DFT results

formula  space group  theory  formation energy [eV/atom]
trigonal AlCu₃S₄  P3m1  r2SCAN+rVV10  -0.46